Sc4SiGeTe2 (P2/m, No. 10) was studied in MACE-MPA-0 (machine-learned potential), where its min. optical phonon freq. at Γ (imag. as negative) equals 78.47 cm^-1.
Within DFT (PBEsol), Nb5C4N (R-3m, No. 166) is found to have a min. optical phonon freq. at Γ (imag. as negative) of 106.0 cm^-1.
BeCd6S7 (R3m) was studied in PET-OMat-S (machine-learned potential), where its min. optical phonon freq. at Γ (imag. as negative) equals 24.37 cm^-1.
Within MACE-MPA-0 (machine-learned potential), Cd2PtO4 (Cmmm, No. 65) is found to have a min. optical phonon freq. at Γ (imag. as negative) of 60.81 cm^-1.